Task: estimate the DD-r²SCAN result for Tc replacing Hf in monoclinic hafnium dioxide (No. 14) (M_tot = 3 μ_B at q = 0, M_tot = 2 μ_B at q = -1) (remark: such values missed their lab check).
Answer: vertical emission energy if radiative (electron capture at charge 0) 1.28 eV and vertical photoionization energy (electron release from charge -1) 3.06 eV

Q: What does r²SCAN-D4//ωB97X-D3(BJ) give for gaseous W(OH) (name: hydroxotungsten) (remark: not checked against measurements)?
A: The anion vertical detachment energy is 0.85 eV.

Q: What does HSE06 give for Pd replacing Si (PdSi) in alpha-Si3N4 (substitutional on Wyckoff letter c (multiplicity 6), nitrogen coordination number 4, mean neighbour distance 1.74 Å)?
A: The distance from the Pd atom to its nearest neighbour, N (charge +1) is 1.84 Å, the displacement of the Pd atom from the lattice site (charge +1) is 0.33 Å, the distance from the Pd atom to its nearest neighbour, N (charge 0) is 1.89 Å, the displacement of the Pd atom from the lattice site (charge 0) is 0.31 Å, the distance from the Pd atom to its nearest neighbour, N (charge -1) is 1.95 Å and the displacement of the Pd atom from the lattice site (charge -1) is 0.36 Å.

Task: estimate the r²SCAN+rVV10 result for the reaction O-[C5H13O2Si]* + Ru(EtCp)2 → O-Ru(EtCp)* + [C5H13O2Si]EtCp (Ru(EtCp)2 = bis(ethylcyclopentadienyl)ruthenium) at a full inhibitor layer of trimethoxy(propyl)silane (bound by Si(nPr)(OMe)3 + H* → SiC5H13O2* + CH4O; 2.0 per nm²), less one molecule per cell, on model native oxide of W: a-WO3, 4.1 OH nm⁻² (1.46 nm² surface unit cell) (remark: not checked against measurements; from a constrained structure, not a true saddle; one patch of a glass that a learned potential made).
Answer: transition-state energy (relative to the separated reactants) 4.28 eV and activation barrier (from the adsorbed state) 5.32 eV

Task: estimate the r²SCAN+rVV10 result for the reaction CH3* + H* → CH4(g) (recombinative desorption) at two neighbouring rebonded atoms at a step's foot (Ge-CH3 and Ge-H) on stepped Si(001)-(2×1) with rebonded SB steps, H-terminated except at the reaction site (surface cell area 4.73 nm²) (remark: not checked against measurements; a state with two lone dangling bonds may have a lower, spin-polarized form).
Answer: reaction energy (to the separated products) 1.33 eV, reaction energy (to the adsorbed products, before desorption) 1.19 eV and desorption energy of the gaseous product 0.14 eV

Task: estimate the r²SCAN + one-dimensional multiphonon theory with HSE06 coupling result for Tc on Ga's site in InGaZnO4 (P2/m) (with its cations ordered, net spin 3 μB at charge +1 and 4 μB at charge 0) (remark: one charge would lose its carrier to a band; other routes probably dominate; such values missed their lab check badly, and real capture can be far faster).
Answer: direct multiphonon capture cross-section at 300 K (electron capture at charge +1) 1.2e-19 cm² and direct multiphonon capture cross-section at 300 K (hole capture at charge 0) 4.7e-20 cm²

Q: What does r2SCAN give for the 81 O atoms in amorphous In-Zn oxide (In:Zn = 1:3) (defect-free, quenched sample 1) (remark: not checked against measurements; a learned potential made the glass)?
A: The standard deviation over atoms of the initial-state O 1s shift is 0.26 eV, the lowest initial-state O 1s binding-energy shift (relative to their mean) is -0.76 eV and the highest initial-state O 1s binding-energy shift (relative to their mean) is 0.66 eV.

Task: estimate the HSE06 result for Yb-doped monoclinic Hf0.5Zr0.5O2 (P21/c) with Yb on 18.8% of cation sites and charge-compensating vacancies on 4.69% of O sites (no applied stress, one SQS realization with cell contents Hf13Zr13Yb6O61) (remark: not checked against measurements; the monoclinic phase is strongly distorted).
Answer: shortest edge of the pseudocubic cell 5.193 Å, middle edge of the pseudocubic cell 5.197 Å and longest edge of the pseudocubic cell 5.336 Å

Task: estimate the HSE06 on r²SCAN+rVV10 geometries result for rock-salt ZnO doped with 75 at.% Mg (cation basis) (no applied stress, one SQS realization with cell contents Mg36Zn12O48) (remark: the same calculation in r2SCAN+rVV10 missed its lab check).
Answer: energy relative to the wurtzite phase -74.5 meV per formula unit

Task: estimate the r²SCAN+rVV10 on rescaled rev-vdW-DF2 geometries result for magnesium replacing one aluminum atom in the outermost layer of the (110) surface of NiAl terminated by aluminum and nickel (remark: the same calculation in rev-vdW-DF2 missed its lab check on pure metals).
Answer: substitution energy (Mg taken from solid Mg, Al returned to solid Al) 0.47 eV and segregation energy (from the like site 4.2 Å deep, negative if this site is favored) -0.58 eV

Q: What does ωB97M-V//ωB97X-D3(BJ) give for the gas-phase dissociation ZnCl(OPh)⁻ → ZnCl⁻ + OPh (remark: not checked against measurements)?
A: The dissociation energy at 0 K is 1.90 eV.

Q: What does CCSD(T)//ωB97X-D3(BJ) give for the dissociative (e,2e) reaction of gas-phase BS yielding B⁺ and atomic S (remark: not checked against measurements)?
A: The thermochemical threshold energy at 0 K is 13.87 eV.

Task: estimate the rev-vdW-DF2 on r²SCAN+rVV10 geometries result for one H2S molecule on a freestanding h-BN monolayer with one hydrogen-passivated nanopore (a six-atom hexagon removed, 6 rim atoms, one H per rim atom) (remark: r2SCAN+rVV10 missed its lab check on the few such cases measured; partly strain, at r2SCAN+rVV10's lattice constant).
Answer: energy relative to the free gas (at the transition state for passing through) 1.90 eV and barrier to pass through the sheet from its physisorption well 2.10 eV

Task: estimate the scalar-relativistic Hartree-Fock result for a pair of neutral S and W atoms in vacuum (lowest state identified, spin-unrestricted SCF) (remark: unlike r2SCAN's).
Answer: net number of unpaired spins (1.3 Å apart) 2, net number of unpaired spins (1.4 Å apart) 2, net number of unpaired spins (1.5 Å apart) 2, net number of unpaired spins (1.6 Å apart) 2 and net number of unpaired spins (1.8 Å apart) 4

Task: estimate the HSE06 (partly with r²SCAN force constants) + T-matrix and Boltzmann transport result for P on O's site in α-Al2O3 (R-3c) (neutral, 1 unpaired electron, 1e20 defects/cm³, 300 K, relaxation-time approximation) (remark: the same calculation in r2SCAN missed its lab check; leaves out scattering by the defect's spin or reorientation).
Answer: phonon frequency (below which 50% of the heat is carried) 3.9 THz and phonon mean free path (below which 50% of the heat is carried) 51 nm

Q: What does ωB97M-V//ωB97X-D3(BJ) give for the removal of one chlorine atom from an isolated GaCl3(NH3) molecule to leave GaCl2(NH3) (remark: not checked against measurements)?
A: The bond dissociation energy at 0 K is 4.48 eV.